Computed values

rhombohedral LaO6SbScY (#146) by SevenNet-0 (machine-learned potential) (remark: doubtful: the cell and its end members may not have kept one structure) -> LaScY2O6–LaScSb2O6 mixing energy (R3 endmembers as reference) 74.58 meV per atom